Simulation summary

Q: What does r2SCAN give for Pt₃GeSi [Cmcm, #63] (-1% biaxial strain in the (001) plane)?
A: The maximum distance from Ge to its first-shell neighbors is 2.586 Å and the lattice strain Δd/d_0 of the (001) planes is 1.194 %.

Q: What does PBE give for TiVSiGe [Pmm2]?
A: The maximum distance from Ge to its first-shell neighbors is 2.848 Å.

Task: estimate the r2SCAN result for ordered Sn₀.₂₅Ge₀.₂₅Si₀.₅O₂ [Immm, #71].
Answer: maximum distance from Ge to its first-shell neighbors 1.999 Å

Task: estimate the PBE result for NiPt₇Ge₄Si₄ [Pm, #6] (+1.5% biaxial strain in the (001) plane).
Answer: maximum distance from Ge to its first-shell neighbors 3.027 Å and lattice strain Δd/d_0 of the (001) planes -1.555 %

Q: What does PBE give for GeCTe₄ [C2, #5] (at 1 GPa)?
A: The maximum distance from Ge to its first-shell neighbors is 2.721 Å and the ΔV/V is -9.072 %.

Task: estimate the PBEsol result for ordered Ge₀.₅Si₂.₅N₄ [Pm, #6] (-1.5% biaxial strain in the (010) plane).
Answer: maximum distance from Ge to its first-shell neighbors 1.818 Å and lattice strain Δd/d_0 of the (010) planes 0.685 %

Q: What does PBEsol give for ordered TiNiGe₀.₂₅Si₀.₇₅ [Pm, #6] (at 16 GPa)?
A: The maximum distance from Ge to its first-shell neighbors is 2.567 Å and the ΔV/V is -7.197 %.

Q: What does PBEsol give for PbB2CGe [Ima2] (at 12 GPa)?
A: The maximum distance from Ge to its first-shell neighbors is 2.136 Å and the ΔV/V is -13.06 %.

Task: estimate the r2SCAN result for ordered Si₀.₃₇₅Ge₀.₆₂₅ [Pmm2, #25] (-1.5% biaxial strain in the (100) plane).
Answer: maximum distance from Ge to its first-shell neighbors 2.431 Å and lattice strain Δd/d_0 of the (100) planes 0.690 %

Q: What does PBEsol give for ordered Si₀.₅Ge₀.₅ [Cm, #8] (at 1.5 GPa)?
A: The maximum distance from Ge to its first-shell neighbors is 2.444 Å and the ΔV/V is -1.744 %.

Q: What does PBE give for ordered PtGe₀.₅Si₀.₅ [Pmn2₁, #31] (-1% biaxial strain in the (010) plane)?
A: The maximum distance from Ge to its first-shell neighbors is 2.996 Å and the lattice strain Δd/d_0 of the (010) planes is 1.180 %.

Task: estimate the PBE result for Ge₃Si₂C₇ [Cm, #8] (-1.2% biaxial strain in the (100) plane).
Answer: maximum distance from Ge to its first-shell neighbors 2.647 Å and lattice strain Δd/d_0 of the (100) planes 0.078 %

Task: estimate the PBE result for GeSi₂O₆ [C2, #5] (+1% uniaxial strain along [100]).
Answer: maximum distance from Ge to its first-shell neighbors 1.756 Å and mean transverse strain ε_trans -0.182 %

Q: What does PBEsol give for ordered Sn₀.₂₅Ge₀.₇₅Te [C2/m, #12] (+0.8% uniaxial strain along [001])?
A: The maximum distance from Ge to its first-shell neighbors is 3.018 Å and the mean transverse strain ε_trans is -0.213 %.

Task: estimate the PBEsol result for SnZn₃Pd₃Ge [Pm, #6] (+2.4% biaxial strain in the (001) plane).
Answer: maximum distance from Ge to its first-shell neighbors 2.900 Å and lattice strain Δd/d_0 of the (001) planes -3.143 %

Q: What does LDA give for MoW₂GeSi₅ [Fmm2, #42] (+2.4% biaxial strain in the (001) plane)?
A: The maximum distance from Ge to its first-shell neighbors is 2.692 Å and the lattice strain Δd/d_0 of the (001) planes is -0.812 %.